Simulation summary

Al2CS [I-42d, tetragonal] by HSE06 => theoretical energy band gap 2.52 eV